First-principles data

- nickel beryllium silicide NiBeSi in Pnma, no. 62: PBEsol elastic shear modulus 86 GPa, E-modulus 223 GPa